r²SCAN+SOC run on Cr3Si-type Mo₃Sn, Hf atom occupying a Mo lattice site (Hf_Mo), 1 of 24 replaced finished: density of states within about 0.4 eV of the Fermi level = 0.536 states/eV per atom